{"compound": "MgZrSn", "space_group": "#129", "method": "PBEsol", "remark": "without LO-TO splitting", "highest zone-center phonon [cm⁻¹]": 311}
{"compound": "ScHf2Rh4Zn", "space_group": "#166", "method": "PBEsol", "remark": "without LO-TO splitting", "highest zone-center phonon [cm⁻¹]": 261}
{"compound": "CaCu2Si", "space_group": "#166", "method": "PBEsol", "remark": "without LO-TO splitting", "highest zone-center phonon [cm⁻¹]": 344}
{"compound": "W2Co3Ni3", "space_group": "R32", "method": "PBEsol", "remark": "without LO-TO splitting", "highest zone-center phonon [cm⁻¹]": 402}
{"compound": "ScMnRuSi2", "space_group": "I-4m2", "method": "PET-OMat-S (machine-learned potential)", "remark": "without LO-TO splitting", "highest zone-center phonon [cm⁻¹]": 459}
{"compound": "Mg4NiCu2", "space_group": "R-3m", "method": "SevenNet-l3i5 (machine-learned potential)", "remark": "without LO-TO splitting", "highest zone-center phonon [cm⁻¹]": 263}
{"compound": "NaRhF6", "space_group": "#225", "method": "PBEsol", "remark": "without LO-TO splitting", "highest zone-center phonon [cm⁻¹]": 646}
{"compound": "NbV2C2", "space_group": "R-3m", "method": "PBEsol", "remark": "without LO-TO splitting", "highest zone-center phonon [cm⁻¹]": 645}
{"compound": "Mg2SeTe", "space_group": "R-3m", "method": "LDA", "remark": "without LO-TO splitting", "highest zone-center phonon [cm⁻¹]": 315}
{"compound": "Ti2TaMn", "space_group": "#123", "method": "MACE-MPA-0 (machine-learned potential)", "remark": "without LO-TO splitting", "highest zone-center phonon [cm⁻¹]": 253}
{"compound": "SrPdP", "space_group": "P-6m2", "method": "SevenNet-0 (machine-learned potential)", "remark": "without LO-TO splitting", "highest zone-center phonon [cm⁻¹]": 198}
{"compound": "WCo3Al2", "space_group": "#123", "method": "PBEsol", "remark": "without LO-TO splitting", "highest zone-center phonon [cm⁻¹]": 390}
{"compound": "Ir4Co", "space_group": "#87", "method": "PBEsol", "remark": "without LO-TO splitting", "highest zone-center phonon [cm⁻¹]": 213}
{"compound": "BaRuPF", "space_group": "#129", "method": "PET-MAD-S 1.6 (machine-learned potential)", "remark": "without LO-TO splitting", "highest zone-center phonon [cm⁻¹]": 361}
{"compound": "ScHf2Si2", "space_group": "#127", "method": "PBEsol", "remark": "without LO-TO splitting", "highest zone-center phonon [cm⁻¹]": 406}
{"compound": "TiAgCuAl", "space_group": "#99", "method": "PBEsol", "remark": "without LO-TO splitting", "highest zone-center phonon [cm⁻¹]": 309}